DFT results

| Formula | Case | Method | Remark | Result |
|---|---|---|---|---|
| pristine NiAl (110) facet | surface Al atom (bonded to 6 Ni and 2 Al, and to O of the adsorbate; 0.2 Å above the adsorbate-free surface's top heavy atom) beside intact adsorbed iPrOH, at a coverage of 1.08/nm² | RPBE ΔSCF on r2SCAN+rVV10 geometries | its lab check passed, but had no case like this; its calibration, in a metal, may not carry over | aluminum 2p3/2 electron binding energy below the Fermi level after calibration against a single experimental peak 72.89 eV |
| Cr3Si-type AlMo3 | r²SCAN geometry | r²SCAN | - | ρ₀ × λ, isotropic constant electron mean free path 14.4 ×10⁻¹⁶ Ω m² |
| rearranged form of amorphous Si3N4 with NH2 and NH | one impact of a neutral 5 eV H atom, incident along the normal, on a line that passes 1.12 Å from N 4.2 Å below the top and 0.41 Å from Si 5.2 Å below the top, slab at 0 K, depths below the host's highest atom, negative above it | r2SCAN molecular dynamics | one trajectory, not a mean; a learned potential made the glass | distance from the projectile to the nearest atom at 12.5 fs 1.73 angstrom; distance from the projectile to the nearest atom at 14.6 fs 1.33 angstrom; distance from the projectile to the nearest atom at 18.1 fs 1.16 angstrom; distance from the projectile to the nearest atom at 23.1 fs 1.54 angstrom; distance from the projectile to the nearest atom at 34.5 fs 1.18 angstrom; distance from the projectile to the nearest atom at 46.3 fs 1.60 angstrom |
| the aqueous cleavage of the Si-H bond of Si(OSiH3)(SiH3)2-H (a cluster model of silicon's native oxide) by OH⁻ | 3 further explicit waters, etchant at 1 mol/L, associative path | ωB97M-V/SMD//B3LYP-D4 | this method missed its lab check | Gibbs free energy of the reactant complex relative to the separated reactants at 25 °C 36.5 kJ mol⁻¹; Gibbs energy of the addition intermediate at 25 °C measured from the isolated reactants 7.1 kJ mol⁻¹; ΔG(TS2) vs. separated reactants (Si-H breaks, 2 H transfers, 25 °C) 36.4 kJ mol⁻¹; G(product complex) − G(separated reactants) at 25 °C -92.1 kJ mol⁻¹ |
| Hf-doped rutile TiO2 (1 Hf replacing Ti in 8 formula units) | pseudomorphic (101) film on SnO2, P1 symmetry | r2SCAN+rVV10 | not checked against measurements; for one orientation of the dopants | mean titanium–ligand distance 1.951 angstrom; minimum first-shell bond length R_min of Ti 1.852 angstrom; effective co-ordination number of titanium 5.4; largest Ti displacement magnitude u_max from ideal positions 0.23 angstrom; mean hafnium–ligand distance 2.080 angstrom; minimum first-shell bond length R_min of Hf 2.050 angstrom |
| antipolar o-Hf0.5Zr0.5O2 (Pbca) | epitaxially strained to the (001) plane of the polar phase at +3% biaxial strain, in its own lowest-energy orientation, single Hf16Zr16O64 SQS | r²SCAN | not checked against measurements | energy referenced to the polar Pca21 film -16.1 meV per formula unit |
| the transition state for diffusion of Cl into the Si-terminated NiSi2(111) surface | 2.0 Cl atoms/nm², between its most stable site on the surface and that up to 2.58 Å deep | rev-vdW-DF2 | rough, as the saddle is mainly a motion of other atoms; the saddle leads to a state with a displaced host atom | lower of the two Cl vibrational frequencies perpendicular to the path (host atoms fixed) 223 cm⁻¹; Cl vib. freq. (fixed host, higher of 2 modes ⊥ to path) 337 cm⁻¹ |
| gaseous Zr(SH) | name: (sulfanyl)zirconium | ωB97X-D3(BJ) | a ground state's spin is unsure; the neutral has a lower form | ZPE 0.218 eV |
| intrinsic stacking fault on (111) in a random diamond-cubic Si0.833Ge0.167 alloy | no segregation | r²SCAN | this method missed its lab check | stacking fault energy 56.4 mJ/m² |
| splitting of surface-bound SiOC(CH3)(CHC(CH3)(O)) into surface-bound acac and one Si adatom on the (0001) face of Ru | acac: acetylacetonate | optB88-vdW//rev-vdW-DF2 | not checked against measurements | ΔrE for separately adsorbed species -0.09 eV |
| wurtzite GaN with Ca on 16.7% of the cation sites and Hf on 16.7% of the cation sites | (0001) film at 0% biaxial strain, one quasi-random Ga32Ca8Hf8N48 cell | GGA-PBEsol | not checked against measurements | ε11^S (static, ⊥ c) 11.68; ε33^S (static) 14.26 |
| amorphous Ga-Zn-O with Ga:Zn = 1:1 | O atom (bonded to 1 Ga and 2 Zn; 3.88 Å from the defect) at an O vacancy holding two H (charge +2; as one H on metal and a hydroxyl; the missing O was bonded to 2 Ga and 1 Zn; nearest metals Ga at 1.7 Å, Ga at 2.1 Å, Zn at 2.2 Å, Zn at 3.3 Å and Zn at 3.5 Å) | LAK on r2SCAN geometries | such values missed their lab check; a learned potential made the glass; the sign means little, as η is near 1 | ¹⁷O quadrupolar coupling constant C_Q -3.87 MHz |